Computed values

* (20-1)-oriented monoclinic Sb2AsS2 surface (C2/m, no. 12), slab: large: the study of adsorption in HSE06 (starting from r2SCAN+rVV10's structures) energy of adsorption of N2 from the Heyd–Scuseria–Ernzerhof (HSE06) functional -0.05 eV